[rev-vdW-DF2] reaction Al(CH3CH(CH2)CH3)2(iPr-amd)* → Al(CH3CH(CH2)CH3)(iPr-amd)* + CH3CH(CH2)CH3* on Al/Cu-terminated θ-CuAl2(101), iPr-amd: N,N'-diisopropylacetamidinate: breaking Al-C bond distance at the TS = 2.26 Å, magnitude of the imaginary frequency at the transition state in the rigid-slab approximation = 412 cm^-1, net Bader charge of the adsorbate at the transition state = -0.38 e, zero-point energy contribution to the forward activation barrier = -0.01 eV
[rev-vdW-DF2] AlH(CH3)2* → AlH(CH3)* + CH3* on Al-terminated Al3Ti(110) with 3.6 N(CH3)2 nm⁻² preadsorbed, 1.4 nm² cell (remark: the saddle has no imaginary mode on a rigid slab; the layer rearranges into a higher form than its reference, and a lower one may exist): breaking Al-C bond distance at the TS = 2.11 Å, net Bader charge of the adsorbate at the transition state = -0.63 e, zero-point energy contribution to the forward activation barrier = -0.01 eV
[rev-vdW-DF2] the reaction Al(CH3CH(CH2)CH3)2(EtCp)* → Al(CH3CH(CH2)CH3)2* + (EtCp)* on Al-terminated Ni2Al3(10-11): breaking Al-C bond distance at the TS = 2.64 Å, magnitude of the imaginary frequency at the transition state in the rigid-slab approximation = 57 cm^-1, net Bader charge of the adsorbate at the transition state = -1.81 e, zero-point energy contribution to the forward activation barrier = 0.02 eV
[rev-vdW-DF2] Al(CH3)2Cl2 + NiCl → Al(CH3)Cl2 + Ni(CH3)Cl reaction with all species adsorbed on Al-terminated NiAl(100) (remark: the saddle is only one stage's, and another may be higher; DFT didn't follow the whole path): breaking Al-C bond distance at the TS = 1.97 Å, TS C···Ni distance (bond formation) = 2.83 Å, magnitude of the imaginary frequency at the transition state in the rigid-slab approximation = 38 cm^-1, net Bader charge of the adsorbate at the transition state = -2.63 e, zero-point energy contribution to the forward activation barrier = -0.02 eV
[rev-vdW-DF2] the reaction Al(N(CH3)2)2(Cp)* → Al(N(CH3)2)2* + (Cp)* on Al-terminated D023-ZrAl3(110): breaking Al-C bond distance at the TS = 2.48 Å, magnitude of the imaginary frequency at the transition state in the rigid-slab approximation = 78 cm^-1, net Bader charge of the adsorbate at the transition state = -1.38 e, zero-point energy contribution to the forward activation barrier = -0.05 eV
[rev-vdW-DF2] reaction Al(CH3CH(CH2)CH3)(iPr-amd)* → Al(iPr-amd)* + CH3CH(CH2)CH3* on Al/Cu-terminated η2-CuAl(001) (axes b < c < a), iPr-amd: N,N'-diisopropylacetamidinate: breaking Al-C bond distance at the TS = 3.03 Å, magnitude of the imaginary frequency at the transition state in the rigid-slab approximation = 26 cm^-1, net Bader charge of the adsorbate at the transition state = 0.09 e, zero-point energy contribution to the forward activation barrier = -0.03 eV